DFT results

HISS predicts that V_O–Cl complex near the a-HfO<sub>2</sub>/a-SiO<sub>2</sub> interface (distance from interface 1 into the amorphous HfO<sub>2</sub>: 0.3 Å) (remark: one site in one model; shallow levels aren't counted) has a stable charge state at the a-HfO<sub>2</sub> VBM of 1 e and a stable charge state with the Fermi level at the conduction band minimum of a-HfO<sub>2</sub> of -1 e.